Computed values

| formula | symmetry | case | functional | remark | result |
|---|---|---|---|---|---|
| Sc3As2S | Immm | - | DFT-PBEsol | - | lowest optical phonon at the zone centre (negative if imaginary) 111.0 cm⁻¹ |
| orthorhombic Rb$_{4}$KF$_{5}$ | #71 | neutral interstitial K, supercell size: 30 atoms, reference: pure elements | DFT-PBEsol | - | formation energy 2.89 eV |
| (10$\bar{1}$0)-oriented trigonal La$_{2}$PdAl$_{6}$ surface | #164 | slab thickness = 10.5 Å | PET-OMAD-S (machine-learned potential) | - | surface energy 0.88 J/m2 |
| MnIrCoPb | Imm2 | - | DFT-PBEsol | - | lattice constant a 4.385 Å; lattice constant b 4.390 Å; lattice constant c 6.221 Å; density 14.23 g/cm³; mean distance to the nearest neighbour 2.688 Å; mean distance from Pb to its 8 nearest neighbours 2.689 Å |
| tetragonal SnTe$_{3}$ | #129 | - | OFR2 | - | density of states within about 0.2 eV of the Fermi level 0.442 states/eV per atom |
| monoclinic Ni$_{2}$Cu$_{3}$Ag$_{3}$Al$_{2}$ | #6 | - | DFT (LDA) | - | magnetic moment 0.00 μB/atom |
| orthorhombic Sc$_{5}$Co$_{2}$Au | #69 | Ni replacing Au, site fraction 1/4 | DFT (r2SCAN) | - | substitution energy 1.26 eV |
| hexagonal Ta$_{5}$MoN$_{6}$ | #174 | P replacing N, 5.56% P substitution | DFT-PBEsol | - | density of states within about 0.4 eV of the Fermi level 0.312 states/eV per atom |
| orthorhombic MnCo$_{3}$B$_{2}$ | #42 | - | mBEEF | - | magnetic moment 1.06 μB/atom |
| monoclinic InAl$_{3}$N$_{2}$P$_{2}$ | #6 | Sn replacing In, site fraction 1/4 | hybrid DFT (HSE06) | doubtful: it includes the strain energy of another functional's geometry | substitution energy 1.35 eV |
| monoclinic SrLa$_{2}$Ag$_{2}$Al$_{7}$ | #12 | neutral H at an interstitial site, supercell size: 36 atoms | HSE12 | - | density of states within about 0.4 eV of the Fermi level 0.319 states/eV per atom |
| Ba2MnPt3Sn4 | P-4m2 | neutral Sn vacancy (site 1 of 3), 30-atom cell | DFT (LDA) | - | density of states within about 0.4 eV of the Fermi level 0.633 states/eV per atom; spin polarisation near the Fermi level -3.38 %; net spin moment of the cell 10.54 μB; largest spin moment on one atom 3.793 μB |